Calculated properties

CdHg3S4 in P3m1 | GGA-PBEsol | density 6.893 g/cm³ | mean distance to the nearest neighbour 2.541 Å | lattice constant a 4.157 Å | lattice constant c 27.12 Å | mean distance from the Hg site to its 4 nearest neighbours 2.550 Å
fcc rhodium | GGA-PBEsol | density 12.54 g/cm³ | mean distance to the nearest neighbour 2.681 Å | lattice constant a 3.792 Å | mean distance from the Rh site to its 12 nearest neighbours 2.681 Å; vs lab value: density 12.4 g/cm³ (fcc, 293 K), a = 3.804 Å (cF4)